First-principles data

Task: estimate the DD-PBE0 on HSE06 geometries result for B on Ga's site next to interstitial N in wurtzite GaN (P63mc) (charge +2, spin 1/2, about Cs symmetry, nucleus: Ga with 4 N at 1.93 to 1.95 Å, 4.98 Å from the atom with the most spin) (remark: the isotropic part lacks core polarization).
Answer: Fermi contact term for ⁶⁹Ga 7.48 MHz and b(⁶⁹Ga) (axial hf term, A∥ = a + 2b) 0.66 MHz